Simulation summary

1. Li₂MoO₃(TeO₃) (P2₁/c, monoclinic), on the r2SCAN structure: QSGW theoretical smallest direct band-gap energy E_g,dir 6.12 eV
2. 2H-MoSe₂, on the r2SCAN+rVV10 structure: G0W0@PBE theoretical smallest direct band-gap energy E_g,dir 1.73 eV [measured: smallest direct gap = 1.55 eV (single crystal, 300 K, A exciton transition energy, exciton binding not added, piezoreflectance)]
3. inverse spinel NiFe₂O₄ (Imma, orthorhombic), on the r2SCAN+U structure: G0W0@HSE06 theoretical smallest direct band-gap energy E_g,dir 3.45 eV
4. α-KNO3 (Pnma): revPBE theoretical smallest direct band-gap energy E_g,dir 3.11 eV